Within DFT (PBEsol), a (010) slab of RbKPt2O4 (rubidium potassium platinum oxide) (space group Amm2, no. 38) (d_slab = 4.7 Å) (remark: doubtful) is found to have an E_vac − EF of 3.2 eV. Within r2SCAN meta-GGA, Zr2TiAl (space group Fm-3m) is found to have a density of states within about 0.4 eV of the Fermi energy of 0.737 states/eV per atom, an electron spin polarization in an energy window around EF of -14.72 % and a largest local magnetic moment (spin contribution) of 1.785 μ_B. A Ru_Al[0] center (site 4 of 6) in Ru-Ir-Cu-Al compound Ru3IrCu2Al6 (space group P4mm, no. 99) (pure-element reservoirs, 48-atom supercell) was studied in r2SCAN+SOC (remark: doubtful: it includes the strain energy of another functional's geometry), where its formation energy E_f equals 2.2 eV. Within r2SCAN meta-GGA, the (101) surface of RhIn2 (space group I4/mcm) (6.4 Å film) is found to have an E_vac − EF of 4.5 eV. The (11-20) surface of KVSe2 (space group P63/mmc) (6.9 Å film) was studied in DFT (PBEsol) (remark: doubtful: the cells may differ in a second way, such as a distortion that only some of them made, so their differences needn't come from the stated change), where its surface formation energy equals 0.5 J/m2. Within HISS, Ba2Pd4As3Bi (space group C222, no. 21) is found to have a density of states within about 0.4 eV of the Fermi energy of 0.429 states/eV per atom. Within BEEF-vdW, the Cu-Pd-Au-Sn compound CuPd6AuSn4 (space group P-3m1, no. 164) is found to have a density of states within about 0.4 eV of the Fermi energy of 0.367 states/eV per atom. Within WC, the Ag-In compound Ag7In3 (space group C2/m, no. 12) is found to have a calculated bandgap of 0.0 eV.